Calculated properties

| Compound | Symmetry | System | Method | Remark | Result |
|---|---|---|---|---|---|
| orthorhombic BaSi2 | - | - | r²SCAN+rVV10 | - | net magnetization 0.00 μB/atom |
| BiAl3Te3 | R-3m | - | DFT-HSE06 | - | calculated min. direct gap 1.48 eV |
| Cu3ZnBeO5 | Pmna | - | r²SCAN+U | - | cell volume per atom 10.2 Å3/atom |
| MgGeBi2 | P2/m | - | r²SCAN+rVV10 | - | formation enthalpy 0.02 eV/atom |
| V3Cr2GaSn2 | I4/m | - | DFT-r2SCAN | - | maximum local magnetic moment 3.13 μB; J_s 0.16 T; absolute DOS spin polarization at E_F 19 % |
| Co2NiCu5 | R-3m | - | DFT-r2SCAN | the magnetic order is undecided | net magnetization 0.54 μB/atom |
| FeOsO4 | Cmmm | - | DFT-r2SCAN | - | shear elastic modulus 95 GPa; E-modulus 248 GPa |
| Sn3Se5 | P2_1/m | - | r²SCAN+rVV10 | - | cell volume per atom 26.8 Å3/atom |
| NiTa2NbN4 | Pnnm | double counting: fixed, bands: r2scan, kelvin: 600 | r²SCAN+DMFT at 600 K with a fixed double counting | - | magnetic-ion contribution to the states at the poorer edge of the DMFT gap (0 if there is no gap or a wide band sets it) 0.00 % |
| Cu2PdO3 | Cccm | - | r²SCAN+U+rVV10 | - | density 6.95 g cm⁻³; energy above the convex hull of competing phases 0 meV atom⁻¹ |
| Ca3O2 | Cmcm | - | DFT-r2SCAN | the magnetic order is undecided | net magnetization 0.02 μB/atom |
| Al2(CN2)3 | R-3c | - | DFT-HSE06 | - | bulk modulus calculated with the HSE06 hybrid functional 112 GPa; HSE06 shear modulus G 59 GPa; modulus of elasticity (HSE06) 152 GPa |